DFT results

LaLu2Co2B2O3 (space group I4/mmm), at the lattice parameters of LaY2Co2B2O3
functional: PBEsol+DMFT
max. long-lived d moment (PM state): 0.059 Bohr magnetons
largest instantaneous d-shell magnetic moment: 1.344 Bohr magnetons
mass enhancement m*/m: 1.099

TiNbGaC (space group P-6m2)
functional: PBEsol+DMFT
max. long-lived d moment (PM state): 0.064 Bohr magnetons
largest instantaneous d-shell magnetic moment: 1.693 Bohr magnetons
mass enhancement m*/m: 1.094

TaMoCo3Al3 (space group Pmm2)
functional: PBEsol+DMFT
max. long-lived d moment (PM state): 1.077 Bohr magnetons
largest instantaneous d-shell magnetic moment: 1.784 Bohr magnetons
mass enhancement m*/m: 2.121

RbCuMnTe2 (space group I-4m2), +2.4% strain along [001], no Poisson relaxation
functional: PBEsol+DMFT
max. long-lived d moment (PM state): 4.768 Bohr magnetons
largest instantaneous d-shell magnetic moment: 4.793 Bohr magnetons

MgZr3Ir2NiZn2 (space group Amm2)
functional: PBEsol+DMFT
max. long-lived d moment (PM state): 0.027 Bohr magnetons
largest instantaneous d-shell magnetic moment: 0.905 Bohr magnetons
mass enhancement m*/m: 1.024

Zr2CoNi (space group Amm2)
functional: PBEsol+DMFT
max. long-lived d moment (PM state): 0.107 Bohr magnetons
largest instantaneous d-shell magnetic moment: 1.433 Bohr magnetons
mass enhancement m*/m: 1.115

Cs2CuTlF6 (space group Fm-3m)
functional: PBEsol+DMFT
max. long-lived d moment (PM state): 0.717 Bohr magnetons
largest instantaneous d-shell magnetic moment: 0.992 Bohr magnetons

barium cuprate (space group Cmmm), +1.6% uniaxial strain parallel to [010]
functional: PBEsol+DMFT
max. long-lived d moment (PM state): 0.794 Bohr magnetons
largest instantaneous d-shell magnetic moment: 0.921 Bohr magnetons

MnFe5Ga4 (space group P4/mmm)
functional: PBEsol+DMFT
max. long-lived d moment (PM state): 2.222 Bohr magnetons
largest instantaneous d-shell magnetic moment: 2.769 Bohr magnetons

Ti5MoRu4 (space group P4/mmm)
functional: PBEsol+DMFT
max. long-lived d moment (PM state): 0.185 Bohr magnetons
largest instantaneous d-shell magnetic moment: 1.774 Bohr magnetons
mass enhancement m*/m: 1.135

Cd4Mn6TeS3Se6 (space group Pm), at the lattice parameters of Cd4Zn6TeS3Se6
functional: PBEsol+DMFT
max. long-lived d moment (PM state): 4.768 Bohr magnetons
largest instantaneous d-shell magnetic moment: 4.792 Bohr magnetons

Ni7Si (space group Fm-3m), +1.2% uniaxial strain along [111]
functional: PBEsol+DMFT
max. long-lived d moment (PM state): 0.264 Bohr magnetons
largest instantaneous d-shell magnetic moment: 1.043 Bohr magnetons
mass enhancement m*/m: 1.867